Task: estimate the HSE06 on r2SCAN geometries result for an O atom (bonded to 1 In and 2 Ga; 3.17 Å from the defect) at interstitial H (charge +1; as a hydroxyl; nearest metals Zn at 2.5 Å, Zn at 2.5 Å, In at 2.8 Å, Zn at 3.4 Å and In at 3.5 Å) in InGaZnO₄ (amorphous, low density, 5.53 g/cm³) (remark: such values missed their lab check; a learned potential made the glass).
Answer: C_Q (e²qQ/h) of ¹⁷O 3.33 MHz